Q: What does rev-vdW-DF2 give for the reaction BCl2* → BCl* + Cl* on Mo(111)?
A: The breaking Cl-B bond distance at the TS is 2.21 Å, the modulus of the imaginary harmonic frequency of the transition structure on a rigid slab is 221 cm^-1, the net adsorbate charge at the transition state from Bader analysis is -0.99 e and the ZPE correction to Ea,fwd is -0.02 eV.